Calculated properties

At the PET-MAD-S 1.6 (machine-learned potential) level, Ir3Rh3Pt2Al8 (Fmm2) (Fmm2 order with 43% unlike pairs) (remark: doubtful: it relaxed to a cell whose proportions differ from the given one's by over 8%) shows an enthalpy of formation of -1.1 eV per atom.
According to DFT-r2SCAN, Eu2MnH6 (P-3m1) (remark: doubtful: it relaxed to a cell whose proportions differ from the given one's by over 8%) has an enthalpy of formation of -0.5 eV per atom.